DFT results

Within r2SCAN+rVV10, a bilayer of ZrSSe (Se-Zr-S from the bottom) on GaSe sliding from AbbA BaC to AbbA CbA stacking (sites lettered from the bottom, anions in capitals, strained to a common lattice) (remark: not checked against measurements; the shear stress is rough) is found to have a peak interlayer shear stress (out of AbbA CbA stacking) of 362 MPa.